Simulation summary

## gas-phase ligand exchange between Si(CH3)3(N(CH3)2) and Zn(C2H5)2 to give Si(CH2CH3)(CH3)2(N(CH3)2) and Zn(C2H5)(CH3)
CCSD(T)//ωB97X-D3(BJ) results
remark: not checked against measurements
molar reaction enthalpy ΔrH at T = 298 K: -9.3 kJ mol⁻¹